The etch step (*O)2SiF2 + CH3F(g) → (*O)SiF3 + *OCH3 (CH3F breaking the Si-O back bond) on α-quartz SiO2(0001) surface with 9.7 F atoms/nm² (1.44 nm² supercell) was studied in r²SCAN+rVV10, where its dipole change Δμ per cell along the outward surface normal (TS minus starting surface) equals 0.44 e Å and its change Δp in the outward component of the cell's electric dipole moment from the starting surface to the final state with products adsorbed equals 0.15 e Å.

Tetrakis(dimethylamido)molybdenum adsorbed on beta-Si3N4 (0001) with 6.0 OH and 6.0 NH groups per nm² (1.50 nm² surface unit cell) was studied in r²SCAN+rVV10 (remark: the slab has a lower form), where its adsorption-induced change in cell dipole moment, positive with the positive end outward equals 0.84 e Å, its zero-point vibrational energy correction to E_ads equals 0.00 eV and its entropy change upon adsorption within the harmonic approximation, T = 250 °C, p = 1 bar equals -189 J/(mol K).

A Cl atom (bonded to Mo) of intact adsorbed MoO2Cl2 on pristine Co(0001) (adsorbed at a surface density of 1.19 × 10¹⁴ per cm²) was studied in PBEsol ΔSCF on r²SCAN+rVV10 geometries (remark: its lab check passed, but had no case like this; partly dissociated, with a bond stretched by over 18%; at best metastable, as a reacted form is lower), where its Fermi-referenced Cl 2p3/2 XPS binding energy calibrated to a single measured peak equals 198.11 eV.

the gas-phase reaction SiMeCl3 + NH3 → SiCl3(NH2) + CH4 was studied in CCSD(T)//PBE0-D3(BJ), where its enthalpy of reaction at 298 K equals -55.3 kJ/mol.

Within rev-vdW-DF2, the reaction Mo((CH3)3CN)* → Mo* + (CH3)3CN* on Mo(110) precovered with 10.7 O per nm² (1.12 nm² surface supercell) (remark: this method puts whole depositions too far uphill; the layer rearranges into a higher form than its reference, and a lower one may exist; the layer has a lower arrangement that the search missed) is found to have a reaction energy for separately adsorbed reactants and products of -0.48 eV.

the reaction Ta(HN(CH3)2)(N(CH3)2)(NH)* → Ta(N(CH3)2)(NH)* + HN(CH3)2* on N-terminated ε-TaN(10-11) was studied in RPBE//rev-vdW-DF2 (remark: this method puts whole depositions too far uphill), where its reaction energy for separately adsorbed reactants and products equals -0.41 eV.

the gas-phase ion-pair formation e⁻ + InBrI → InI⁺ + Br⁻ + e⁻ was studied in r²SCAN-D4//ωB97X-D3(BJ) (remark: not checked against measurements), where its reaction threshold energy from thermochemistry at 0 K equals 7.15 eV.

Within r²SCAN+rVV10, GaN(0001) (initially 0.75 ML OH + 0.25 ML H2O filling the Ga top sites) with 1.0 Cl atoms per nm² in place of OH (surface unit cell of 1.05 nm²) (remark: the polar slab has an unscreened field; the starting surface has a lower form) is found to have a valence band maximum of the slab's upper half relative to vacuum of -6.67 eV and an E_CBM − E_vac for the slab's top half of -3.18 eV.

BOF⁻ formation by electron attachment to gas-phase BOF2 with loss of a neutral fluorine atom was studied in r²SCAN-D4//ωB97X-D3(BJ) (remark: not checked against measurements), where its reaction threshold energy from thermochemistry at 0 K equals 3.24 eV.

A nearest-neighbor Si_In–V_Ga pair in CuAu-type In0.5Ga0.5As (atomically ordered alloy, global-minimum geometry for each charge state q) was studied in DFT (r2SCAN) (remark: not checked against measurements), where its lowest eigenvalue of the elastic dipole tensor in charge state -2, with the Fermi level at the VBM (positive for lattice expansion) equals -13.3 eV, its intermediate principal double-force moment of the defect (elastic dipole, positive = expansive), charge -2, Fermi level at the top of the valence band equals -12.1 eV and its largest eigenvalue of the defect force-dipole tensor at charge -2, with the Fermi level at the valence band edge (positive when the defect expands the lattice) equals -9.4 eV.

Within harmonic transition-state theory on RPBE//rev-vdW-DF2, *SiFN(CH3)2 → *N(CH3)2 + *SiF on the Si-terminated (110) facet of Mo3Si is found to have a lg(k_fwd/s⁻¹) at 200 °C of 7.1, a lg(k_fwd/s⁻¹) at 300 °C of 8.3, a lg(k_fwd/s⁻¹) at 400 °C of 9.2 and a log10 of the backward rate constant in site⁻¹ s⁻¹ at 300 °C and unit coverages of 10.6.

The reaction AlMe2(OiPr) → C5H12AlO* + H* (by C-H scission; AlMe2(OiPr) = isopropoxodimethylaluminium) at a full inhibitor layer of acetic acid (bound by AcOH → C2H3O2* + ½ H2; 6.7 per nm²), less one molecule per cell, on bare Cu(111) surface (surface cell area 1.48 nm², p = 10 Pa) was studied in transition-state theory on r²SCAN+rVV10 (remark: not checked against measurements; the inhibitors move aside, over an unknown barrier; with estimated vibrations), where its base-10 logarithm of the Arrhenius A factor for reaction from the adsorbed precursor state in s⁻¹ at 250 °C equals 13.3 and its lg(k/s⁻¹) for the reaction starting from the adsorbed state, 250 °C equals -0.8.